First-principles data

TaAsO5 (space group P4/nmm) / DFT (LDA) / electron effective mass m* 0.90 m₀
Cs3TlF4 (space group R3m) / DFT (r2SCAN) / electron effective mass m* 0.66 m₀
Al6PAs4Sb (space group P3m1, #156) / HISS / electron effective mass m* 0.37 m₀
Ga2Sc3N5 (space group R3m) / DFT (PBEsol) / electron effective mass m* 0.25 m₀